Ba6GaSb2 in P31m, neutral Ga-on-Sb antisite, 27-atom cell, from the pure elements
functional: HSE06
remark: doubtful: it includes the strain energy of another functional's geometry
defect formation enthalpy ΔHf: 1.8 eV

LiO in No. 187, neutral v_{Li} (site 2 of 2), 48-atom cell, O-rich
functional: r2SCAN+D3(BJ)
defect formation enthalpy ΔHf: 0.8 eV

Cu₁₄AuRh in No. 38, neutral Au_{Cu} (site 1 of 7), 48-atom cell, from the pure elements
functional: SG4
remark: doubtful: it includes the strain energy of another functional's geometry
defect formation enthalpy ΔHf: -0.1 eV

ZrPtSi2 in P21/m, neutral Si interstitial, 32-atom cell, from the pure elements
functional: vdW-DF2
remark: doubtful: it includes the strain energy of another functional's geometry
defect formation enthalpy ΔHf: 4.9 eV